| formula | symmetry | case | functional | electric field gradient Vzz at the Al site [10²¹ V/m²] | Al quadrupolar asymmetry parameter ηQ | ²⁷Al nuclear quadrupole coupling constant CQ [MHz] | highest zero-field quadrupole transition frequency of aluminum-27 [MHz] |
|---|---|---|---|---|---|---|---|
| AlSbB2O6 | R-3, no. 148 | element: Al | r2SCAN | -0.02 | 0.00 | 0.07 | 0.02 |